First-principles data

ωB97X-D3(BJ) predicts that the association complex formed by HfH$_{2}$I$_{2}$ and AlH$_{3}$ in the gas phase before they exchange ligands to yield HfH$_{3}$I and AlH$_{2}$I (singlet state) has a Al-I distance (bond that the reaction forms) of 4.51 Å and a Al-I Mayer bond order (bond that the reaction forms) of 0.00.